DFT results

compound  space group  case  theory  remark  result
Si  -  ruthenium interstitial, charge -1, spin 1/2, about D2d symmetry, nucleus: Si with 4 Si at 2.35 to 2.36 Å, 4.51 Å from the atom with the most spin, mean of 8 alike  DFT-HSE06  -  net unpaired spin inside the atomic Voronoi polyhedron 0.009 electrons; local s-channel spin population (PAW-sphere projection) 0.002 electrons; spin-up minus spin-down p occupation in the atom's PAW sphere 0.004 electrons
zircon (ZrSiO4)  -  nitrogen on the oxygen site, charge 0, spin 1/2, about Cs symmetry, nucleus: Si with 3 O at 1.62 Å and 1 N at 1.71 Å, 1.71 Å from the atom with the most spin  DFT-HSE06  -  net unpaired spin inside the atomic Voronoi polyhedron 0.014 electrons; local s-channel spin population (PAW-sphere projection) -0.004 electrons; spin-up minus spin-down p occupation in the atom's PAW sphere -0.005 electrons; N_d↑ − N_d↓ in the atom's PAW sphere 0.009 electrons
4H-SiC  P63mc, #186  tungsten on the silicon site, 4H polytype, charge +1, spin 1/2, on the quasi-cubic site of Si, about Cs symmetry, nucleus: Si with 4 C at 1.87 to 1.91 Å, 3.06 Å from the atom with the most spin, mean of 2 alike  r2SCAN on HSE06 geometries  -  net unpaired spin inside the atomic Voronoi polyhedron 0.006 electrons
beta-Si3N4  P63/m  P on Si's site next to interstitial O, charge 0, spin 1/2, about Cs symmetry, nucleus: Si with 4 N at 1.72 to 1.73 Å, 1.72 Å from the atom with the most spin, mean of 2 alike  r2SCAN on HSE06 geometries  -  net unpaired spin inside the atomic Voronoi polyhedron 0.006 electrons
AlN  -  phosphorus on the nitrogen site, charge +1, spin 1/2, about C3v symmetry, nucleus: P with 4 Al at 2.22 to 2.42 Å, part of the defect and with the most spin  PBEsol on HSE06 geometries  -  net unpaired spin inside the atomic Voronoi polyhedron 0.433 electrons
hexagonal La2O3  P-3m1, #164  aluminum on the lanthanum site, charge +1, spin 1/2, about Cs symmetry, nucleus: La with 7 O at 2.35 to 2.74 Å, 2.74 Å from the atom with the most spin, mean of 2 alike  DD-PBE0 on HSE06 geometries  -  net unpaired spin inside the atomic Voronoi polyhedron -0.005 electrons
GaP  -  vacancy-vacancy pair (V_{P}–V_{Ga}), charge -1, spin 1/2, about Cs symmetry, nucleus: Ga with 3 P at 2.31 to 2.32 Å, 4.21 Å from the atom with the most spin  r2SCAN on HSE06 geometries  this charge is never the stable one  net unpaired spin inside the atomic Voronoi polyhedron 0.149 electrons
quartz (SiO2)  P3221, #154  silver interstitial, charge +2, spin 1/2, about C2 symmetry, nucleus: Si with 4 O at 1.57 to 1.69 Å, 2.88 Å from the atom with the most spin, mean of 2 alike  DD-PBE0 on HSE06 geometries  -  net unpaired spin inside the atomic Voronoi polyhedron -0.002 electrons
zinc-blende Si0.5Ge0.5  F-43m, #216  iron interstitial, an ordered alloy, charge 0, spin 1, about Td symmetry, nucleus: Si with 4 Ge at 2.40 Å, 8.2 Å from the atom with the most spin, mean of 24 alike  DFT-HSE06  -  net unpaired spin inside the atomic Voronoi polyhedron -0.001 electrons
corundum (Al2O3)  -  iron on the aluminum site, charge +1, spin 1, about C1 symmetry, nucleus: Fe with 6 O at 1.84 to 1.92 Å, part of the defect and with the most spin  DD-PBE0 on HSE06 geometries  -  net unpaired spin inside the atomic Voronoi polyhedron 2.076 electrons
monoclinic HfO2  -  cobalt interstitial, charge +3, spin 1, about Ci symmetry, nucleus: Co with 4 O at 1.82 to 1.84 Å and 2 Hf at 2.59 Å, part of the defect and with the most spin  DFT-HSE06  -  net unpaired spin inside the atomic Voronoi polyhedron 1.894 electrons; local s-channel spin population (PAW-sphere projection) 0.035 electrons; spin-up minus spin-down p occupation in the atom's PAW sphere 0.020 electrons; N_d↑ − N_d↓ in the atom's PAW sphere 1.825 electrons
diamond (C)  -  substitutional fluorine impurity, charge 0, spin 3/2, about C3v symmetry, nucleus: C with 4 C at 1.47 to 1.55 Å, 1.47 Å from the atom with the most spin, mean of 3 alike  r2SCAN on HSE06 geometries  a state with opposed spins is lower; not HSE06's ground state  net unpaired spin inside the atomic Voronoi polyhedron -0.007 electrons